crystal  space group  system  functional  result  experiment
Bi2SiO5  Cmc21  -1% biaxial strain in the (100) plane  r2SCAN  lowest optical phonon at the zone centre (negative if imaginary) 54.73 cm⁻¹; mean electronic relative permittivity 4.574; long-wavelength refractive index (mean over directions) 2.139  -
orthorhombic tridymite (silicon(IV) oxide)  No. 20  -0.5% biaxial strain in the (001) plane  HSE06  calculated band gap 7.41 eV  unstrained SiO2 (amorphous, fused silica): band gap 9.0 eV (298 K)